hydroxylated (001) face of monoclinic-phase HfO$_{2}$ bearing 7.6 bridging OH groups per square nanometer, surface Hf atom (bonded to 6 O, and to O of the adsorbate; 1.0 Å below the adsorbate-free surface's top heavy atom) beside the adsorbed product of the step O-H* + O-MoO2Cl* → (O)2MoO2* + HCl (earlier: MoO2Cl2 binds at O-H and loses Cl as HCl), adsorption density 0.95 nm⁻² | PBEsol ΔSCF on r2SCAN+rVV10 geometries (remark: its lab check passed, but had no case like this; its calibration, in a metal, may not carry over; the product may have lower forms; less sure for a transition metal in a compound) | core-level Hf 4f7/2 binding energy (from the vacuum level of the adsorbate-free surface, calibrated to one measured line) 20.99 eV